kyanite (Al2SiO5) (P-1), Mn substituting for Al (site 4 of 4), 1 in 8
functional: r²SCAN+rVV10
M_tot per cell: 4 μB
maximum atom-resolved spin moment: 3.436 μB

triclinic Ba₆Ni₂SiO₇ (P1), pair in the middle configuration
functional: r²SCAN
M_tot per cell: 6 μB
maximum atom-resolved spin moment: 1.419 μB

rhombohedral LiGaMn₂O₆ (R3), N_O (site 1 of 2), 8.33% N-doped
functional: r²SCAN
remark: doubtful
M_tot per cell: 11 μB
maximum atom-resolved spin moment: 2.675 μB

Bi2Fe4O9 (Pbam), Cl substituting for O (site 1 of 4), 1 in 18
functional: r²SCAN
remark: not the ground state
M_tot per cell: 39 μB
maximum atom-resolved spin moment: 4.062 μB

orthorhombic Cr₃GeC (Cmcm), Ga_Ge, substituted fraction x = 1/6
functional: PBEsol
remark: doubtful
M_tot per cell: 5.214 μB

monoclinic HgCN₂ (P2₁/c), As_C, substituted fraction x = 1/8
functional: rVV10
remark: doubtful: the cell isn't fully relaxed
M_tot per cell: 1 μB
maximum atom-resolved spin moment: 0.247 μB

A-Gd₂O₃, As_O (4-fold site), substituted fraction x = 1/18
functional: r²SCAN
M_tot per cell: 85 μB
maximum atom-resolved spin moment: 6.952 μB

cubic Sr₂AlNbO₆ (Fm3̄m), Cr_Nb, substituted fraction x = 1/4
functional: r²SCAN+rVV10
M_tot per cell: 1 μB
maximum atom-resolved spin moment: 1.109 μB

triclinic PVS₄ (P1̄), v_V (q = 0), 36 atoms/cell
functional: HSE06+D3(BJ)
remark: doubtful: the cells may be in different spin or electronic states, so their differences needn't come from the stated change
M_tot per cell: 0.999 μB
maximum atom-resolved spin moment: 1.446 μB

1T-PtS₂, Re_Pt, substituted fraction x = 1/9
functional: rev-vdW-DF2
M_tot per cell: 2.967 μB
maximum atom-resolved spin moment: 1.839 μB

tetragonal Tl₆SBr₄ (P4/mnc), Pb_Tl (site 1 of 2), substituted fraction x = 1/24
functional: LDA
remark: doubtful
M_tot per cell: 0.003 μB
maximum atom-resolved spin moment: 0.000 μB

cubic Li₂O (Fm3̄m), Si_O, substituted fraction x = 1/16
functional: HSE06
M_tot per cell: 2 μB
maximum atom-resolved spin moment: 0.519 μB

RhBr₃, S_Br in a sheet, substituted fraction x = 1/24
functional: r²SCAN+D3(BJ)-ATM
M_tot per cell: 1 μB
maximum atom-resolved spin moment: 0.443 μB

4H-Ge, Ir_Ge (site 2 of 2), substituted fraction x = 1/32
functional: HSE06
remark: doubtful
M_tot per cell: 0.500 μB
maximum atom-resolved spin moment: 0.020 μB

rhombohedral InAlO₃ (R3), V_In (q = 0) (3-fold site), 40 atoms/cell
functional: r²SCAN
M_tot per cell: 3 μB
maximum atom-resolved spin moment: 0.629 μB

Pt₃Se₄Te₂, Bi_Pt (next to 3 Se and 3 Te) in a sheet, substituted fraction x = 1/9
functional: LDA
remark: doubtful: the moment doesn't fit the electron count, so bands are partly filled on this k-mesh
M_tot per cell: 0.857 μB
maximum atom-resolved spin moment: 0.053 μB

tetragonal KBC₄N₄ (I4₁/a), V_C (q = 0), 40 atoms/cell
functional: PBEsol
M_tot per cell: 2 μB
maximum atom-resolved spin moment: 1.136 μB

monoclinic In₂Ge₂O₇, Pt_In, substituted fraction x = 1/6
functional: rev-vdW-DF2
M_tot per cell: 0.999 μB
maximum atom-resolved spin moment: 0.594 μB

chalcopyrite ZnSnAs₂, Mn_Sn, substituted fraction x = 1/10
functional: HSE06
M_tot per cell: 3 μB
maximum atom-resolved spin moment: 3.935 μB

cubic PrFe₄As₁₂ (Im3̄), V_As (q = 0), 34 atoms/cell
functional: PBEsol
remark: doubtful
M_tot per cell: 3.889 μB
maximum atom-resolved spin moment: 1.985 μB

cubic Mg₂GeO₄ (Fd3̄m), Pt_Ge, substituted fraction x = 1/8
functional: r²SCAN
remark: doubtful
M_tot per cell: 2 μB
maximum atom-resolved spin moment: 0.954 μB

CsHf2Br9 (P2/c), Se substituting for Br (site 2 of 5), 1 in 36
functional: r²SCAN+D3(BJ)
M_tot per cell: 1 μB
maximum atom-resolved spin moment: 0.596 μB

trigonal Pb₃Hf₂SnO₉ (P3m1), Au_Pb (site 3 of 3), substituted fraction x = 1/9
functional: r²SCAN+rVV10
M_tot per cell: 1 μB
maximum atom-resolved spin moment: 0.381 μB

gamma′-TiCo₃, W_Ti, substituted fraction x = 1/8
functional: LDA
remark: doubtful
M_tot per cell: 0.003 μB